{"formula": "YPd2Al3", "sg": "P6/mmm", "xc": "GGA-PBEsol", "remark": "without LO-TO splitting", "highest Γ-point phonon frequency [cm⁻¹]": 460}